Computed values

PdAgO₃ (Cmmm, #65), neutral Pd-on-Ag antisite defect (8-fold site), 30-atom cell, from the pure elements / SevenNet-l3i5 (machine-learned potential) / defect formation enthalpy ΔHf: -0.24 eV
CdMg₂HgS₃Se (Amm2, #38) / optB88-vdW (remark: doubtful: it includes the strain energy of another functional's geometry) / ΔH_mix relative to CdHg₃S₃Se (Amm2) and CdMg₃S₃Se (Amm2): 2.679 meV per atom
CaCuAs (P-6m2), (11-20) surface, 8.1 Å film / r2SCAN+rVV10 / ionisation energy: 3.63 eV
Ni₂VPO₇ (Cm, #8) / DFT-HSE06 / lattice parameter a: 6.296 Å / b-axis lattice constant: 8.400 Å / c-axis lattice parameter: 4.718 Å
CsF₂(001) (I4/mmm, #139), 10.7 Å film / DFT-HSE06 / density of electronic states g(E) within roughly 0.2 eV on either side of the Fermi level: 0.791 states/eV per atom
Sc4SbTe3 (I4/mmm), (100) surface, 5.8 Å film / HISS (remark: doubtful: it includes the strain energy of another functional's geometry) / surface energy σ: 0.31 J m-2
CsMoTeO₆ (P312, #149) / DFT-r2SCAN (remark: doubtful: the cells may differ in a second way, such as a distortion that only some of them made, so their differences needn't come from the stated change) / computed band gap Eg: 0.00 eV
ScCo (Pm-3m), Ti substituting for Sc, 1 in 16 / DFT-PBEsol / substitutional energy: -0.13 eV
ordered In₀.₁₂₅Al₀.₈₇₅N (Pm, #6), P substitutional on N (site 2 of 8), 1 in 16 / r2SCAN+D3(BJ) (remark: doubtful: it includes the strain energy of another functional's geometry) / substitutional energy: 3.34 eV
TiMo₆Co (C2/m, #12), neutral Mo vacancy (next to 2 Co, 10 Mo and 2 Ti), 24-atom cell / DFT-PBEsol / density of electronic states g(E) within roughly 0.4 eV on either side of the Fermi level: 0.977 states/eV per atom / spin polarization around the Fermi energy: -0.65 % / total spin magnetic moment of the cell: 3.929 μ_B / maximum atom-resolved spin moment: 1.294 μ_B
GeSi5 (P2/c), (010) surface, 10.9 Å film, hydrogen-capped / r2SCAN+rVV10 (remark: doubtful: the cell's symmetry or starting geometry may have kept it from a lower structure) / electron affinity: 3.71 eV
Ti₂TaGe(110) (P4/mmm, #123), 7.0 Å film / DFT-r2SCAN / electron work function: 4.48 eV